First-principles data

## VTiCN (space group R3m), (11-20) surface, 4.4 Å film
DFT (LDA) results
WF: 4.26 eV

## BaCO3 (space group R3m), (11-20) surface, 10.8 Å film
DFT (LDA) results
remark: doubtful: it includes the strain energy of another functional's geometry
surface energy: 0.58 J/m²